Simulation summary

Within PBEsol, wurtzite Al0.75Sc0.25N doped with 8.33% La on the cation sites ((0001) film, in-plane biaxial strain -2%, a single quasi-random Al32Sc12La4N48 configuration, best (lowest) unconstrained path found for reversing P in 48 f.u.) (remark: not checked against measurements) is found to have a switching barrier of 57.1 meV per formula unit.
gadolinium- and germanium-doped Pca2_1 Hf0.5Zr0.5O2 with the two dopants on 6.25% and 3.12% of the cation sites respectively and 1.56% of the O sites vacant for charge compensation (zero external stress, single Zr15Hf14Gd2GeO63 SQS cell, concerted ferroelectric switching by O migration across the cation layers via Pbcm) was studied in LDA (remark: not checked against measurements), where its switching barrier equals 134.6 meV per formula unit, its energy of the reversed state relative to the start, with the dopants left in place equals 9.0 meV per formula unit and its spontaneous polarization (half the charge switched along c) equals 69.4 μC/cm².
polar orthorhombic (Pca21) Hf0.5Zr0.5O2 with Sb on 6.25% of the cation sites and compensating vacancies on 1.56% of the O sites (stress-free, one quasi-random Hf15Zr15Sb2O63 cell, uniform polarization reversal through the tetragonal structure) was studied in HSE06 on r2SCAN+rVV10 geometries (remark: not checked against measurements; the tetragonal structure is distorted), where its switching barrier equals 52.6 meV per formula unit.
polar orthorhombic Hf0.5Zr0.5O2 (space group 29) with a cation-site Ti fraction of 6.25% (Hf15Zr15Ti2O64 SQS (one configuration), (111) film strained biaxially by 0%, collective polarization reversal, anions crossing the cation planes, Pbcm-mediated) was studied in r2SCAN+rVV10 (remark: not checked against measurements), where its switching barrier equals 138.1 meV per formula unit, its energy of the reversed state relative to the start, with the dopants left in place equals 0.4 meV per formula unit, its spontaneous polarization (half the charge switched along c) equals 68.4 μC/cm² and its spontaneous polarization (normal to the film) equals 39.9 μC/cm².
polar orthorhombic (Pca21) Hf0.5Zr0.5O2 with Ga on 3.12% of the cation sites, Sc on 3.12% of the cation sites and compensating vacancies on 1.56% of the O sites (stress-free, one quasi-random Hf15Zr15GaScO63 cell, uniform polarization reversal with oxygen crossing the cation planes, through Pbcm) was studied in LDA (remark: not checked against measurements), where its switching barrier equals 133.1 meV per formula unit, its energy of the reversed state relative to the start, with the dopants left in place equals 0.0 meV per formula unit and its spontaneous polarization (half the charge switched along c) equals 67.9 μC/cm².
Within LDA, vacancy-compensated Co-doped Pca2₁ HfO2, Co on 9.38% of cation sites and vacancies on 4.69% of O sites (unstressed, one Hf29Co3O61 SQS, +P to −P along the lowest unconstrained path located, 32 f.u. switched) (remark: not checked against measurements) is found to have a switching barrier of 7.8 meV per formula unit.
Within PBEsol, polar orthorhombic HfO2 (space group 29) with a cation-site Ce fraction of 6.25% ((111) film, in-plane biaxial strain +1%, a single quasi-random Hf30Ce2O64 configuration, best (lowest) unconstrained path found for reversing P in 32 f.u.) (remark: not checked against measurements) is found to have a switching barrier of 58.3 meV per formula unit.
wurtzite GaN doped with 8.33% La on the cation sites ((0001) film, in-plane biaxial strain +1%, a single quasi-random Ga44La4N48 configuration, best (lowest) unconstrained path found for reversing P in 48 f.u.) was studied in PBEsol (remark: not checked against measurements), where its switching barrier equals 81.0 meV per formula unit.
Within r2SCAN, Lu,Nb-codoped polar orthorhombic HfO2 (Pca2₁) with 3.12% Lu and 3.12% Nb on the cation sites (σ = 0, one Hf30LuNbO64 SQS supercell, coherent polarization reversal with polar/spacer layer exchange) (remark: not checked against measurements; another path to the same state is lower) is found to have a switching barrier of 60.4 meV per formula unit.
Ca and Hf co-doped wurtzite GaN (8.33% and 8.33% of cation sites, respectively) (zero stress, single Ga40Ca4Hf4N48 SQS, homogeneous polarization switching via the nonpolar h-BN-like phase) was studied in r2SCAN+rVV10 (remark: not checked against measurements), where its switching barrier equals 341.0 meV per formula unit, its energy of the reversed state relative to the start, with the dopants left in place equals 13.5 meV per formula unit and its spontaneous polarization (half the charge switched along c) equals 123.5 μC/cm².
vacancy-compensated Mg-doped Pca2₁ Hf0.5Zr0.5O2, Mg on 3.12% of cation sites and vacancies on 1.56% of O sites (uniform switching with polar-spacer interchange, (111) film, ε_biax = +2%, one quasirandom Zr16Hf15MgO63 cell) was studied in HSE06 on r2SCAN+rVV10 geometries (remark: not checked against measurements; may be too low, as this method's own top may lie elsewhere; another path to the same state is lower), where its switching barrier equals 30.3 meV per formula unit.
polar orthorhombic (Pca21) Hf0.5Zr0.5O2 with La on 6.25% of the cation sites and compensating vacancies on 1.56% of the O sites ((111) film at 0% biaxial strain, one quasi-random Hf15Zr15La2O63 cell, lowest unconstrained path found for polarization reversal in 32 formula units) was studied in r2SCAN+rVV10 (remark: not checked against measurements), where its switching barrier equals 40.7 meV per formula unit.
Within r2SCAN, polar orthorhombic ZrO2 (space group 29) with a cation-site Ti fraction of 6.25% ((111) film, in-plane biaxial strain +1%, a single quasi-random Zr30Ti2O64 configuration, best (lowest) unconstrained path found for reversing P in 32 f.u.) (remark: not checked against measurements) is found to have a switching barrier of 22.0 meV per formula unit.
polar orthorhombic (Pca21) Hf0.5Zr0.5O2 with Y on 3.12% of the cation sites, Ga on 3.12% of the cation sites and compensating vacancies on 1.56% of the O sites (stress-free, one quasi-random Hf15Zr15YGaO63 cell, uniform polarization reversal with oxygen crossing the cation planes, through Pbcm) was studied in r2SCAN+rVV10 (remark: not checked against measurements), where its switching barrier equals 135.7 meV per formula unit, its energy of the reversed state relative to the start, with the dopants left in place equals 5.4 meV per formula unit and its spontaneous polarization (half the charge switched along c) equals 68.1 μC/cm².
Sc,Ta-codoped polar orthorhombic ZrO2 (Pca2₁) with 12.5% Sc and 12.5% Ta on the cation sites (fully relaxed, one Zr24Sc4Ta4O64 SQS, uniform switching through the tetragonal P4_2/nmc structure) was studied in r2SCAN+rVV10 (remark: not checked against measurements), where its switching barrier equals 51.9 meV per formula unit, its energy of the reversed state relative to the start, with the dopants left in place equals -0.5 meV per formula unit and its spontaneous polarization (half the charge switched along c) equals 54.1 μC/cm².
polar orthorhombic (Pca21) HfO2 with Y on 12.5% of the cation sites, Si on 6.25% of the cation sites and compensating vacancies on 3.12% of the O sites (stress-free, one quasi-random Hf26Y4Si2O62 cell, uniform polarization reversal with oxygen crossing the cation planes, through Pbcm) was studied in r2SCAN+rVV10 (remark: not checked against measurements; the polar phase is strongly distorted), where its switching barrier equals 189.3 meV per formula unit, its energy of the reversed state relative to the start, with the dopants left in place equals 32.9 meV per formula unit and its spontaneous polarization (half the charge switched along c) equals 74.9 μC/cm².
Y,Nb-codoped polar orthorhombic ZrO2 (Pca2₁) with 6.25% Y and 6.25% Nb on the cation sites (Zr28Y2Nb2O64 SQS (one configuration), (001) film strained biaxially by 0%, collective polarization reversal, anions crossing the cation planes, Pbcm-mediated) was studied in LDA (remark: not checked against measurements), where its switching barrier equals 127.2 meV per formula unit, its energy of the reversed state relative to the start, with the dopants left in place equals 0.2 meV per formula unit and its spontaneous polarization (half the charge switched along c) equals 66.2 μC/cm².
Within HSE06 on r2SCAN+rVV10 geometries, polar orthorhombic (Pca21) ZrO2 with Y on 6.25% of the cation sites and compensating vacancies on 1.56% of the O sites ((111) film at 0% biaxial strain, one quasi-random Zr30Y2O63 cell, lowest unconstrained path found for polarization reversal in 32 formula units) (remark: not checked against measurements) is found to have a switching barrier of 28.1 meV per formula unit.
Within r2SCAN+rVV10, HfO2 in the polar orthorhombic Pca2_1 phase ((011) film, equibiaxial strain +3%, lowest known unconstrained path from this search for polarization switching in 32 f.u.) (remark: not checked against measurements) is found to have a switching barrier of 22.9 meV per formula unit.
wurtzite Al0.75Sc0.25N doped with 2.08% Lu on the cation sites (unstressed, one Al35Sc12LuN48 SQS, +P to −P along the lowest unconstrained path located, 48 f.u. switched) was studied in r2SCAN+rVV10 (remark: not checked against measurements), where its switching barrier equals 75.3 meV per formula unit.
wurtzite GaN doped with 41.7% Sc on the cation sites ((0001) film, in-plane biaxial strain +2%, a single quasi-random Ga28Sc20N48 configuration, best (lowest) unconstrained path found for reversing P in 48 f.u.) was studied in PBEsol (remark: not checked against measurements), where its switching barrier equals 56.0 meV per formula unit.
vacancy-compensated Mg-doped Pca2₁ ZrO2, Mg on 3.12% of cation sites and vacancies on 1.56% of O sites (uniform switching with polar-spacer interchange, (111) film, ε_biax = -1%, one quasirandom Zr31MgO63 cell) was studied in LDA (remark: not checked against measurements), where its switching barrier equals 41.6 meV per formula unit, its energy of the reversed state relative to the start, with the dopants left in place equals 25.3 meV per formula unit and its spontaneous polarization (half the charge switched along c) equals 53.7 μC/cm².
Within r2SCAN, polar orthorhombic (Pca21) HfO2 with Si on 6.25% of the cation sites ((001) film at 0% biaxial strain, one quasi-random Hf30Si2O64 cell, uniform polarization reversal with oxygen crossing the cation planes, through Pbcm) (remark: not checked against measurements) is found to have a switching barrier of 209.4 meV per formula unit, an energy of the reversed state relative to the start, with the dopants left in place of 0.2 meV per formula unit and a spontaneous polarization (half the charge switched along c) of 83.5 μC/cm².
polar orthorhombic Hf0.5Zr0.5O2 (space group 29) with a cation-site Ce fraction of 6.25% ((111) film, in-plane biaxial strain -2%, a single quasi-random Hf15Zr15Ce2O64 configuration, best (lowest) unconstrained path found for reversing P in 32 f.u.) was studied in HSE06 on r2SCAN+rVV10 geometries (remark: not checked against measurements), where its switching barrier equals 18.8 meV per formula unit.
wurtzite AlN doped with 8.33% Gd on the cation sites (+1% biaxially strained (0001) film, disorder represented by a single Al44Gd4N48 SQS, concerted polarization flip through the flat-layered hexagonal structure) was studied in r2SCAN+rVV10 (remark: not checked against measurements), where its switching barrier equals 354.1 meV per formula unit and its energy of the reversed state relative to the start, with the dopants left in place equals 0.7 meV per formula unit.
wurtzite AlN doped with 25% Sc on the cation sites (unstressed, one Al36Sc12N48 SQS, +P to −P along the lowest unconstrained path located, 48 f.u. switched) was studied in r2SCAN+rVV10 (remark: not checked against measurements), where its switching barrier equals 75.2 meV per formula unit.
aluminum- and germanium-doped Pca2_1 HfO2 with the two dopants on 12.5% and 6.25% of the cation sites respectively and 3.12% of the O sites vacant for charge compensation (unstressed, one Hf26Al4Ge2O62 SQS, +P to −P along the lowest unconstrained path located, 32 f.u. switched) was studied in r2SCAN+rVV10 (remark: not checked against measurements; the polar phase is strongly distorted), where its switching barrier equals 26.6 meV per formula unit.
Within HSE06 on r2SCAN+rVV10 geometries, polar orthorhombic (Pca21) Hf0.5Zr0.5O2 with Cd on 9.38% of the cation sites and compensating vacancies on 4.69% of the O sites (stress-free, one quasi-random Zr15Hf14Cd3O61 cell, uniform polarization reversal with oxygen crossing the cation planes, through Pbcm) (remark: not checked against measurements; the polar phase is strongly distorted; a more distorted form of the stress-free polar phase is lower) is found to have a switching barrier of 203.0 meV per formula unit.
w-AlN with 50% Sc on the cation sublattice, ordered as complete columns parallel to c (stress-free Al24Sc24N48 supercell, coherent polarization reversal via the layered hexagonal structure) was studied in r2SCAN+rVV10 (remark: not checked against measurements), where its switching barrier equals 40.7 meV per formula unit and its energy of the reversed state relative to the start, with the dopants left in place equals -0.1 meV per formula unit.
Within HSE06 on r2SCAN+rVV10 geometries, polar orthorhombic (Pca21) HfO2 with Mg on 3.12% of the cation sites and compensating vacancies on 1.56% of the O sites (stress-free, one quasi-random Hf31MgO63 cell, uniform polarization reversal through the tetragonal structure) (remark: not checked against measurements) is found to have a switching barrier of 62.1 meV per formula unit.
vacancy-compensated Gd-doped Pca2₁ Hf0.5Zr0.5O2, Gd on 6.25% of cation sites and vacancies on 1.56% of O sites (uniform switching with polar-spacer interchange, (111) film, ε_biax = +1%, one quasirandom Hf15Zr15Gd2O63 cell) was studied in PBEsol (remark: not checked against measurements), where its switching barrier equals 37.9 meV per formula unit, its energy of the reversed state relative to the start, with the dopants left in place equals 15.1 meV per formula unit and its spontaneous polarization (half the charge switched along c) equals 46.1 μC/cm².
wurtzite Al0.67Sc0.33N doped with 8.33% Y on the cation sites ((0001) film, in-plane biaxial strain -1%, a single quasi-random Al28Sc16Y4N48 configuration, best (lowest) unconstrained path found for reversing P in 48 f.u.) was studied in HSE06 on r2SCAN+rVV10 geometries (remark: not checked against measurements), where its switching barrier equals 65.8 meV per formula unit.